DFT results

Within DLPNO-CCSD(T)/CBS//B3LYP-D4 plus ωB97M-V/SMD solvation, the aq. reaction producing GeH(OOH)(GeH₃)₂ + H₂ from H₂O₂ + GeH₂(GeH₃)₂ (1 M in pure H2O, no dissociation, no explicit solvent waters) (remark: checked against only a few measurements) is found to have a reaction Gibbs energy ΔrG at 25 °C of 11.5 kJ mol⁻¹. the aq. reaction producing Si(OH)₃(CH₂CH₂CH₃) + SiH₃(OH) from Si(OH)₂(OSiH₃)(CH₂CH₂CH₃) + H₂O (1 M in pure H2O, no dissociation, no explicit solvent waters) was studied in PBE0-D3(BJ)/SMD//B3LYP-D4 (remark: checked against only a few measurements), where its reaction Gibbs energy ΔrG at 25 °C equals 7.2 kJ mol⁻¹. Within ωB97M-V/SMD//B3LYP-D4, the aqueous conversion of Si(NH₂)(NHSiH₃)₃ and H₂SO₄ into NH₃ and Si(NHSiH₃)₃(OS(O)₂(OH)) (1 M in pure H2O, no dissociation, no explicit solvent waters) (remark: checked against only a few measurements) is found to have a reaction Gibbs energy ΔrG at 25 °C of -76.6 kJ mol⁻¹ and an Eel(products) − Eel(reactants) of -91.1 kJ mol⁻¹. Within ωB97M-V/SMD//B3LYP-D4, the aq. reaction producing H₂O + GeHF₂(OGeH₃) from H₂O₂ + GeHF₂(GeH₃) (1 M in pure H2O, no dissociation, no explicit solvent waters) (remark: checked against only a few measurements) is found to have a reaction Gibbs energy ΔrG at 25 °C of -366.8 kJ mol⁻¹ and an Eel(products) − Eel(reactants) of -381.5 kJ mol⁻¹. the aq. reaction producing SiF(CH₃)(NH₂)₂ + SiH₃(NH₂) from Si(CH₃)(NH₂)₂(NHSiH₃) + HF (1 M in pure H2O, no dissociation, no explicit solvent waters) was studied in DLPNO-CCSD(T)/CBS//B3LYP-D4 plus ωB97M-V/SMD solvation (remark: checked against only a few measurements; the continuum hydrates HF too weakly), where its reaction Gibbs energy ΔrG at 25 °C equals -84.4 kJ mol⁻¹. the aqueous reaction H2O + H14OSi9 (SMILES O[Si]12[SiH2][SiH]3[SiH2][SiH]([SiH2][SiH]1[SiH2]3)[SiH2]2) → H16O2Si9 (SMILES O[Si]1(O)[SiH2][SiH]2[SiH2][SiH2][SiH2][SiH]([SiH2]2)[SiH2]1) (1 M in pure H2O, no dissociation, no explicit solvent waters) was studied in r2SCAN-D4/SMD//B3LYP-D4 (remark: checked against only a few measurements), where its reaction Gibbs energy ΔrG at 25 °C equals -71.1 kJ mol⁻¹. the reaction between HCl and In(OH)₂(OIn(OH)₂(H₂O))(H₂O) in water yielding InCl(OH)₂(H₂O) and In(OH)₃(H₂O) (1 M in pure H2O, no dissociation, no explicit solvent waters) was studied in LC-ωPBE-D3(BJ)/SMD//B3LYP-D4 (remark: checked against only a few measurements), where its reaction Gibbs energy ΔrG at 25 °C equals -55.4 kJ mol⁻¹. Within DLPNO-CCSD(T)/CBS//B3LYP-D4 plus ωB97M-V/SMD solvation, the aqueous reaction SiF2(NH2)(N(SiH3)2) + H3PO4 → SiF2(NH2)(OP(O)(OH)2) + SiH3(NHSiH3) (undissociated molecules at 1 mol/L in pure water, no explicit solvent) (remark: checked against only a few measurements) is found to have a reaction Gibbs energy ΔrG at 25 °C of -29.4 kJ mol⁻¹. the reaction between H₂O₂ and Ga(OH)₂(NHGa(OH)₂(H₂O))(H₂O) in water yielding Ga(OH)₂(OOH)(H₂O) and Ga(OH)₂(NH₂)(H₂O) (1 M in pure H2O, no dissociation, no explicit solvent waters) was studied in ωB97M-V/C-PCM//B3LYP-D4 (remark: checked against only a few measurements), where its reaction Gibbs energy ΔrG at 25 °C equals 6.5 kJ mol⁻¹. the aqueous reaction HF + H14OSi9 (SMILES O[Si]12[SiH2][SiH]3[SiH2][SiH]([SiH2][SiH]1[SiH2]3)[SiH2]2) → H15FOSi9 (SMILES O[Si]1(F)[SiH2][SiH]2[SiH2][SiH2][SiH2][SiH]([SiH2]2)[SiH2]1) (1 M in pure H2O, no dissociation, no explicit solvent waters) was studied in ωB97M-V/SMD//B3LYP-D4 (remark: checked against only a few measurements; the continuum hydrates HF too weakly), where its reaction Gibbs energy ΔrG at 25 °C equals -107.1 kJ mol⁻¹ and its Eel(products) − Eel(reactants) equals -138.5 kJ mol⁻¹. the aq. reaction producing SiH₃(OH) + GeH₄ from H₂O + SiH₃(GeH₃) (1 M in pure H2O, no dissociation, no explicit solvent waters) was studied in ωB97M-V/SMD//B3LYP-D4 (remark: checked against only a few measurements), where its reaction Gibbs energy ΔrG at 25 °C equals -68.0 kJ mol⁻¹ and its Eel(products) − Eel(reactants) equals -53.3 kJ mol⁻¹. the reaction between H₂O₂ and In(OH)₂(NHIn(OH)₂(H₂O))(H₂O) in water yielding In(OH)₂(OOH)(H₂O) and In(OH)₂(NH₂)(H₂O) (1 M in pure H2O, no dissociation, no explicit solvent waters) was studied in LC-ωPBE-D3(BJ)/SMD//B3LYP-D4 (remark: checked against only a few measurements), where its reaction Gibbs energy ΔrG at 25 °C equals 10.5 kJ mol⁻¹. Within LC-ωPBE-D3(BJ)/SMD//B3LYP-D4, the aqueous reaction H3PO4 + Zn(OH)(OIn(OH)2(H2O))(H2O)2 → Zn(OH)(OP(O)(OH)2)(H2O)2 + In(OH)3(H2O) (undissociated molecules at 1 mol/L in pure water, no explicit solvent) (remark: checked against only a few measurements) is found to have a reaction Gibbs energy ΔrG at 25 °C of -15.5 kJ mol⁻¹. Within LC-ωPBE-D3(BJ)/SMD//B3LYP-D4, the aq. reaction producing CH₃COOH + Si(OH)(GeH₃)₃ from CH₃C(O)OOH + SiH(GeH₃)₃ (1 M in pure H2O, no dissociation, no explicit solvent waters) (remark: checked against only a few measurements) is found to have a reaction Gibbs energy ΔrG at 25 °C of -401.4 kJ mol⁻¹. Within DLPNO-CCSD(T)/CBS//B3LYP-D4 plus ωB97M-V/SMD solvation, the reaction of Nb(O)(OH)₂(NHNb(O)(OH)₂) with HF in water to yield Nb(O)(OH)₂(NH₂) and Nb(O)F(OH)₂ (1 M in pure H2O, no dissociation, no explicit solvent waters) (remark: checked against only a few measurements; the continuum hydrates HF too weakly) is found to have a reaction Gibbs energy ΔrG at 25 °C of -103.2 kJ mol⁻¹. the aq. reaction producing CH₃COOH + SiF₂(OH)(SiH₃) from CH₃C(O)OOH + SiHF₂(SiH₃) (1 M in pure H2O, no dissociation, no explicit solvent waters) was studied in PBE0-D3(BJ)/SMD//B3LYP-D4 (remark: checked against only a few measurements), where its reaction Gibbs energy ΔrG at 25 °C equals -449.0 kJ mol⁻¹. the aq. reaction producing SiH₃(OH) + GeF(OH)₃ from HF + Ge(OH)₃(OSiH₃) (1 M in pure H2O, no dissociation, no explicit solvent waters) was studied in r2SCAN-D4/SMD//B3LYP-D4 (remark: checked against only a few measurements; the continuum hydrates HF too weakly), where its reaction Gibbs energy ΔrG at 25 °C equals -24.2 kJ mol⁻¹. the aq. reaction producing SiF₃(GeH₃) + H₂ from HF + SiHF₂(GeH₃) (1 M in pure H2O, no dissociation, no explicit solvent waters) was studied in r2SCAN-D4/SMD//B3LYP-D4 (remark: checked against only a few measurements; the continuum hydrates HF too weakly), where its reaction Gibbs energy ΔrG at 25 °C equals -128.9 kJ mol⁻¹. Within PBE0-D3(BJ)/SMD//B3LYP-D4, the aqueous reaction HOOCCOOH + Ta(O)(OH)2(OTa(O)(OH)2) → Ta(O)(OH)2(OC(O)(C(O)(OH))) + Ta(O)(OH)3 (1 M in pure H2O, no dissociation, no explicit solvent waters) (remark: checked against only a few measurements) is found to have a reaction Gibbs energy ΔrG at 25 °C of 17.1 kJ mol⁻¹. Within r2SCAN-D4/SMD//B3LYP-D4, the aqueous-phase reaction with reactants H₃PO₄ + Si(OH)₃(OHf(OH)₃) and products P(O)(OH)₂(OHf(OH)₃) + Si(OH)₄ (1 M in pure H2O, no dissociation, no explicit solvent waters) (remark: checked against only a few measurements) is found to have a reaction Gibbs energy ΔrG at 25 °C of -11.1 kJ mol⁻¹. the aqueous reaction H3PO4 + In(OH)2(NH2)(H2O) → NH3 + P(O)(OH)2(OIn(OH)2(H2O)) (undissociated molecules at 1 mol/L in pure water, no explicit solvent) was studied in r2SCAN-D4/SMD//B3LYP-D4 (remark: checked against only a few measurements), where its reaction Gibbs energy ΔrG at 25 °C equals -11.1 kJ mol⁻¹. Within ωB97M-V/C-PCM//B3LYP-D4, the aq. reaction producing H₂O + GeF(OH)(GeH₃)₂ from H₂O₂ + GeHF(GeH₃)₂ (1 M in pure H2O, no dissociation, no explicit solvent waters) (remark: checked against only a few measurements) is found to have a reaction Gibbs energy ΔrG at 25 °C of -368.6 kJ mol⁻¹. the aqueous reaction HF + H16GeSi9 (SMILES [SiH2]1[SiH]2[SiH2][SiH]3[SiH2][SiH]1[SiH2][GeH]([SiH2]2)[SiH2]3) → H17FGeSi9 (SMILES [F][GeH]1[SiH2][SiH]2[SiH2][SiH]([SiH3])[SiH2][SiH]([SiH2]2)[SiH2]1) (undissociated molecules at 1 mol/L in pure water, no explicit solvent) was studied in r2SCAN-D4/SMD//B3LYP-D4 (remark: checked against only a few measurements; the continuum hydrates HF too weakly), where its reaction Gibbs energy ΔrG at 25 °C equals 9.6 kJ mol⁻¹. the aq. reaction producing H₂ + GeH(NH₂)(GeH₃)₂ from NH₃ + GeH₂(GeH₃)₂ (1 M in pure H2O, no dissociation, no explicit solvent waters) was studied in DLPNO-CCSD(T)/CBS//B3LYP-D4 plus ωB97M-V/SMD solvation (remark: checked against only a few measurements), where its reaction Gibbs energy ΔrG at 25 °C equals 34.3 kJ mol⁻¹. the aqueous reaction H2O + Zn(OH)(OSn(OH)3)(H2O)2 → Sn(OH)4 + Zn(OH)2(H2O)2 (undissociated molecules at 1 mol/L in pure water, no explicit solvent) was studied in ωB97M-V/SMD//B3LYP-D4 (remark: checked against only a few measurements), where its reaction Gibbs energy ΔrG at 25 °C equals -2.0 kJ mol⁻¹ and its Eel(products) − Eel(reactants) equals 42.7 kJ mol⁻¹. Within DLPNO-CCSD(T)/CBS//B3LYP-D4 plus ωB97M-V/SMD solvation, the aq. reaction producing GeF₄ + SiH₄ from HF + GeF₃(SiH₃) (1 M in pure H2O, no dissociation, no explicit solvent waters) (remark: checked against only a few measurements; the continuum hydrates HF too weakly) is found to have a reaction Gibbs energy ΔrG at 25 °C of 12.6 kJ mol⁻¹. Within ωB97M-V/SMD//B3LYP-D4, the aqueous reaction Si(CH3)3(OSiH3) + NH2OH → Si(CH3)3(ONH2) + SiH3(OH) (undissociated molecules at 1 mol/L in pure water, no explicit solvent) (remark: checked against only a few measurements) is found to have a reaction Gibbs energy ΔrG at 25 °C of 17.8 kJ mol⁻¹ and an Eel(products) − Eel(reactants) of 20.5 kJ mol⁻¹. the aqueous reaction H2O + [SiF3(OB(OH)3)]⁻ → [B(OH)4]⁻ + SiF3(OH) (1 M in pure H2O, no dissociation, no explicit solvent waters) was studied in DLPNO-CCSD(T)/CBS//B3LYP-D4 plus ωB97M-V/SMD solvation (remark: checked against only a few measurements), where its reaction Gibbs energy ΔrG at 25 °C equals 27.3 kJ mol⁻¹. Within PBE0-D3(BJ)/SMD//B3LYP-D4, the reaction of Zr(OH)₃(OZr(OH)₃) with H₂O₂ in water to yield Zr(OH)₃(OOH) and Zr(OH)₄ (1 M in pure H2O, no dissociation, no explicit solvent waters) (remark: checked against only a few measurements) is found to have a reaction Gibbs energy ΔrG at 25 °C of 6.0 kJ mol⁻¹. the aqueous reaction HF + SiF(CH2SiH3)3 → SiH3(CH3) + SiF2(CH2SiH3)2 (undissociated molecules at 1 mol/L in pure water, no explicit solvent) was studied in LC-ωPBE-D3(BJ)/SMD//B3LYP-D4 (remark: checked against only a few measurements; the continuum hydrates HF too weakly), where its reaction Gibbs energy ΔrG at 25 °C equals -120.3 kJ mol⁻¹. Within LC-ωPBE-D3(BJ)/SMD//B3LYP-D4, the aqueous reaction HF + GeH(GeH3)3 → GeF(GeH3)3 + H2 (undissociated molecules at 1 mol/L in pure water, no explicit solvent) (remark: checked against only a few measurements; the continuum hydrates HF too weakly) is found to have a reaction Gibbs energy ΔrG at 25 °C of -18.0 kJ mol⁻¹. Within LC-ωPBE-D3(BJ)/SMD//B3LYP-D4, the aqueous reaction H2SO4 + SiF2(OH)(OSiH3) → SiF2(OH)(OS(O)2(OH)) + SiH3(OH) (undissociated molecules at 1 mol/L in pure water, no explicit solvent) (remark: checked against only a few measurements) is found to have a reaction Gibbs energy ΔrG at 25 °C of 40.2 kJ mol⁻¹.